YAG (Y3Al5O12) (Ia-3d), Ag on Al's site, on the 16a site with 6 O neighbours at a mean 1.92 Å; HSE06 hybrid DFT (remark: less sure for a partly filled d or f shell; the host's gap may be too narrow); transition level above valence band (+2/+1) 0.76 eV; transition level below conduction band (+2/+1) 5.52 eV; transition level above valence band (+1/0) 1.33 eV; transition level below conduction band (+1/0) 4.95 eV; transition level above valence band (0/-1) 2.59 eV; transition level below conduction band (0/-1) 3.70 eV
c-elemental silicon, substitutional Bi dopant next to a substitutional Au dopant, charge-state-specific ground-state geometry; HSE06 hybrid DFT (remark: the spin is unsure); transition level above valence band (0/-1) 0.74 eV; pressure coefficient of the transition level's height above the valence band (0/-1) 4 meV/GPa; pressure coefficient of the transition level's depth below the conduction band (0/-1) -22 meV/GPa
Aurivillius-phase SBT (Cmc21, no. 36), Si-for-Sr substitution; HSE06 hybrid DFT (remark: the host's gap is unsure); transition level above valence band (+2/0) 3.51 eV; transition level below conduction band (+2/0) 0.25 eV
Lu-for-W substitution in a freestanding 2H-phase WS2 monolayer; rev-vdW-DF2 (remark: such values missed their lab check); transition level above valence band (+1/0) -0.16 eV; transition level below conduction band (+1/0) 2.03 eV; transition level relative to the vacuum level (+1/0) -6.09 eV; transition level above valence band (0/-1) 0.68 eV; transition level below conduction band (0/-1) 1.18 eV; transition level relative to the vacuum level (0/-1) -5.25 eV
rhombohedral yttrium oxide fluoride (R-3m, no. 166), Cr interstitial; HSE06 hybrid DFT (remark: a lower state may be missing; less sure for a partly filled d or f shell; the host's gap may be too narrow; this method missed its lab check); transition level above valence band (+3/+2) 2.54 eV; transition level below conduction band (+3/+2) 4.10 eV; transition level above valence band (+2/+1) 4.72 eV; transition level below conduction band (+2/+1) 1.92 eV; transition level above valence band (+1/0) 5.76 eV; transition level below conduction band (+1/0) 0.88 eV
zinc-blende ZnS, Ni-for-Zn substitution, total magnetic moment 2 μB for q = 0 and 1 μB for q = -1; r2SCAN meta-GGA (remark: this method missed its lab check); transition level above valence band (0/-1) 1.85 eV; transition level below conduction band (0/-1) 0.86 eV [observed: ZnS (phase not stated): defect level above the valence band 2.48 eV (for Ni, single acceptor (0/-))]
monoclinic ordered Ga0.125Al0.875N (Cm, no. 8), Ir-for-Ga substitution, ordered alloy; DD-RSH-CAM (remark: spin-orbit coupling matters here, and is left out; less sure for a partly filled d or f shell); transition level above valence band (+2/+1) 2.00 eV; transition level below conduction band (+2/+1) 3.98 eV; transition level above valence band (+1/0) 2.66 eV; transition level below conduction band (+1/0) 3.33 eV; transition level above valence band (0/-1) 3.50 eV; transition level below conduction band (0/-1) 2.49 eV
2H-MoTe2 (P63/mmc), Cd on Mo's site; r²SCAN+rVV10 with HSE06 band edges; transition level above valence band (0/-1) 0.65 eV; transition level below conduction band (0/-1) 0.54 eV
zircon-type ZrSiO4, W-for-Si substitution; DD-RSH-CAM (remark: spin-orbit coupling matters here, and is left out; less sure for a partly filled d or f shell); transition level above valence band (+2/+1) 4.29 eV; transition level below conduction band (+2/+1) 3.71 eV; transition level above valence band (+1/0) 5.13 eV; transition level below conduction band (+1/0) 2.87 eV; transition level above valence band (0/-1) 6.30 eV; transition level below conduction band (0/-1) 1.69 eV
3R-molybdenum(IV) sulfide, Ba-for-Mo substitution; r²SCAN+rVV10 with HSE06 band edges; transition level above valence band (-1/-2) 1.04 eV; transition level below conduction band (-1/-2) 0.38 eV
beta-Si3N4 (P63/m), C on Si's site next to C on Si's site, in its lowest form at each charge; r2SCAN meta-GGA (remark: the pair may not be bound; its two charges lie on unlike sites or axes; not checked against measurements); transition level above valence band (0/-2) 2.63 eV; pressure coefficient of the transition level's height above the valence band (0/-2) 8 meV/GPa; pressure coefficient of the transition level's depth below the conduction band (0/-2) 7 meV/GPa
w-aluminium nitride, Al vacancy defect next to a Zn-for-Al substitution, charge-state-specific ground-state geometry; r2SCAN meta-GGA (remark: the spin is unsure; its two charges lie on unlike sites or axes; not checked against measurements); transition level above valence band (0/-1) 0.88 eV; pressure coefficient of the transition level's height above the valence band (0/-1) -10 meV/GPa; pressure coefficient of the transition level's depth below the conduction band (0/-1) 52 meV/GPa
argutite (germanium oxide), Os-for-Ge substitution, total magnetic moment 0 μB for q = +2 and 1 μB for q = +1; DD-r²SCAN (remark: a lower electronic state was found); transition level above valence band (+2/+1) 1.16 eV; transition level below conduction band (+2/+1) 3.84 eV
Ca-for-W substitution in a freestanding 2H-phase WSe2 monolayer; r²SCAN+rVV10+SOC (remark: such values missed their lab check); transition level above valence band (+1/0) -0.27 eV; transition level below conduction band (+1/0) 1.69 eV; transition level relative to the vacuum level (+1/0) -5.36 eV; transition level above valence band (0/-1) 0.59 eV; transition level below conduction band (0/-1) 0.83 eV; transition level relative to the vacuum level (0/-1) -4.50 eV
4H-carborundum, H interstitial next to an O-for-C substitution, C k-site, spin moment 0 μB at q = +1, 1 μB at q = 0, not the ground-state structure at q = +1 but a metastable one; HISS (remark: this method missed its lab check); transition level above valence band (+1/0) 3.23 eV; transition level below conduction band (+1/0) 0.45 eV
ferroelectric orthorhombic hafnium dioxide, Mn interstitial; r²SCAN with HSE06 band edges (remark: a lower state may be missing; less sure for a partly filled d or f shell; a charge may not be stable; the host's gap may be too narrow); transition level above valence band (-2/-3) 5.52 eV; transition level below conduction band (-2/-3) 0.56 eV
Au adatom defect in free-standing monolayer MoSi2N4; dielectric-dependent range-separated hybrid r²SCAN (remark: such values missed their lab check); transition level above valence band (+1/0) 0.32 eV; transition level below conduction band (+1/0) 2.53 eV; transition level relative to the vacuum level (+1/0) -5.71 eV; transition level above valence band (0/-1) 1.61 eV; transition level below conduction band (0/-1) 1.24 eV; transition level relative to the vacuum level (0/-1) -4.42 eV
CaF2 (Fm-3m), Ba on Ca's site; DD-RSH-CAM (remark: the host's gap may be too wide; the carriers may be the host's own); transition level above valence band (0/-1) 12.36 eV; transition level below conduction band (0/-1) 0.98 eV
luzonite Ga0.75Al0.25As, Ba-for-Ga substitution, ordered alloy; DD-RSH-CAM (remark: this method missed its lab check); transition level above valence band (+1/0) 0.28 eV; transition level below conduction band (+1/0) 1.61 eV; transition level above valence band (0/-1) 0.74 eV; transition level below conduction band (0/-1) 1.15 eV
hexagonal gallium(III) nitride, Ga vacancy defect next to a Be-for-Ga substitution, total magnetic moment 2 μB for q = +2 and 1 μB for q = +1; HSE06 hybrid DFT (remark: the same atoms are lower as another defect); transition level above valence band (+2/+1) 0.57 eV; transition level below conduction band (+2/+1) 2.64 eV
α-quartz SiO2 (P3221), vacancy of Si next to interstitial H, net spin 1 μB at charge 0 and 0 μB at charge -1, in a metastable form at charge 0 and -1; HSE06 hybrid DFT; transition level above valence band (0/-1) 2.90 eV; transition level below conduction band (0/-1) 4.92 eV
wurtzite beryllia, P-for-Be substitution; r²SCAN with HSE06 band edges (remark: an unsure finite-size correction; the host's gap may be too narrow); transition level above valence band (-3/-5) 8.80 eV; transition level below conduction band (-3/-5) 0.77 eV
α-Al2O3 (R-3c), Ge on Al's site next to interstitial O, in its lowest form at each charge; DD-r²SCAN (remark: not checked against measurements); transition level above valence band (-1/-3) 7.44 eV; pressure coefficient of the transition level's height above the valence band (-1/-3) 45 meV/GPa; pressure coefficient of the transition level's depth below the conduction band (-1/-3) 5 meV/GPa
BN (F-43m), N on B's site, net spin 1 μB at charge +1 and 0 μB at charge 0; HSE06 hybrid DFT; transition level above valence band (+1/0) 2.80 eV; transition level below conduction band (+1/0) 2.99 eV